formula & symmetry & case & theory & result \\
\hline
GaSb & I-4m2 & under uniaxial strain of -2.25% in the [110] direction & PET-MAD-S 1.6 (machine-learned potential) & total energy per atom referenced to zero strain 3.980 meV atom⁻¹; uniaxial stress (tension positive) -2.392 GPa \\
ZnGaInO4 & R3m & under uniaxial strain of -4.5% in the [0001] direction, other dimensions fixed & r2SCAN & total energy per atom referenced to zero strain 21.56 meV atom⁻¹; uniaxial stress (tension positive) -13.60 GPa \\
Sb4TeSe & P-3m1 & under uniaxial strain of +2.25% in the [0001] direction, other dimensions fixed & PET-OMat-S (machine-learned potential) & total energy per atom referenced to zero strain 2.475 meV atom⁻¹; uniaxial stress (tension positive) 1.111 GPa \\
GaScN2 & P3m1 & strained +1.8% in shear between [11-20] and [0001] & PBEsol & total energy per atom referenced to zero strain 0.715 meV atom⁻¹; shearing stress 0.990 GPa \\
MoTiSeS & P3m1 & under uniaxial strain of +1.5% in the [11-20] direction, other dimensions fixed & PET-OMAD-S (machine-learned potential) & total energy per atom referenced to zero strain 2.386 meV atom⁻¹; uniaxial stress (tension positive) 3.377 GPa \\
In5P4As & Imm2 & +1.5% uniaxial strain along [010] & PBE+D4 & total energy per atom referenced to zero strain 1.492 meV atom⁻¹; uniaxial stress (tension positive) 1.187 GPa \\
Zn3CdMg2O6 & Cm & under uniaxial strain of -1.5% in the [001] direction & MACE-MPA-0+D3(BJ) (machine-learned potential) & total energy per atom referenced to zero strain 0.791 meV atom⁻¹; uniaxial stress (tension positive) -1.307 GPa \\
8H-SiC & - & under uniaxial strain of -0.5% in the [1-100] direction & PET-OMAD-S (machine-learned potential) & total energy per atom referenced to zero strain 0.330 meV atom⁻¹; uniaxial stress (tension positive) -2.116 GPa \\
Sn2Pb2TeSSe2 & P4/mmm & ε_biax = +0.75% in the (100) plane & PET-OMat-S (machine-learned potential) & total energy per atom referenced to zero strain 0.818 meV atom⁻¹; avg. in-plane stress (+ = tension) 0.563 GPa \\
Zr6FeTe2 & P-62m & +1.5% biaxial strain in the (0001) plane & PET-OMat-S (machine-learned potential) & total energy per atom referenced to zero strain 4.482 meV atom⁻¹; avg. in-plane stress (+ = tension) 2.450 GPa \\
BiCuSCl2 & Cmcm & under uniaxial strain of -1% in the [010] direction & MACE-MPA-0 (machine-learned potential) & total energy per atom referenced to zero strain 0.125 meV atom⁻¹; uniaxial stress (tension positive) -0.183 GPa \\
NiPdGe2 & Pmn2_1 & (001)-plane biaxial strain: +3.6%, cell clamped out of plane & SevenNet-0 (machine-learned potential) & total energy per atom referenced to zero strain 20.14 meV atom⁻¹; avg. in-plane stress (+ = tension) 4.898 GPa \\